Simulation summary

Formula  Space group  System  Method  Change of the net moment by a vacancy [μB]
AlNi2B2  No. 65  neutral aluminum vacancy  r2SCAN meta-GGA  0.00
WScCaNaO6  No. 4  neutral oxygen vacancy  r2SCAN+U  2
Au2CuTi3  No. 129  neutral copper vacancy  r2SCAN meta-GGA  0.00
β-MoMgO4  -  neutral oxygen vacancy  r2SCANh  0.00
1T-SnSe2  No. 164  neutral selenium vacancy  r2SCAN+rVV10  0.00
Ta2AlC MAX phase  P63/mmc  neutral Al vacancy  r2SCAN meta-GGA  0.00
Hf2HgLuN2  No. 194  neutral nitrogen vacancy  r2SCAN meta-GGA  0.00
Tl12Ru12O41  I-4m2  neutral O vacancy  r2SCAN meta-GGA  0.00